Simulation summary

ωB97M-V//ωB97X-D3(BJ) predicts that the gas-phase dissociation GaMe2(SiCl3)⁺ → GaMe(SiCl3)⁺ + CH3 (remark: not checked against measurements) has a dissociation energy at 0 K of 1.09 eV.